Simulation summary

We ran r²SCAN on V_{C}–H_{i} in 4H-SiC [P6_3mc] (at a hexagonal (h) C lattice site, total spin moment 0 μB in the +3 charge state and 1 μB in the +2 charge state, a metastable rather than ground state in the +3 charge state) (remark: one charge is never the lowest (negative U); such energies were too low in their lab check) and found that its vertical luminescence energy for conduction-band electron capture, initial defect charge +3 is 1.46 eV and its E_opt (vertical), hole photoionization to the valence band from charge +3 is 1.15 eV.